DFT results

Crystal  Space group  System  Theory  Result
Mg3Y2Co2  C2/m  +4.5% biaxial strain in the (010) plane  mBEEF  density of electronic states g(E) within roughly 0.2 eV on either side of the Fermi level 0.746 states/eV per atom
U₂Ni₂In  P4/mbm, no. 127  -  DFT (PBEsol)  density of electronic states g(E) within roughly 0.2 eV on either side of the Fermi level 2.390 states/eV per atom; spin polarization near EF 69.00 %; max. atomic spin moment ms 1.013 μ_B